First-principles data

Within r2SCAN+rVV10, RuO4 on the (0001) surface of θ-TaN with a full NH layer in the positions of the next N (coverage 1.12 per nm², intact) (remark: an idealized termination; a bond of the surface opens) is found to have a d_min(O_ads-Ta_surf) of 1.92 angstrom, a closest H···O hydrogen-bonding contact, surface N-H as donor of 1.91 angstrom and a largest Δr(Ru–O) upon adsorption of 0.270 angstrom.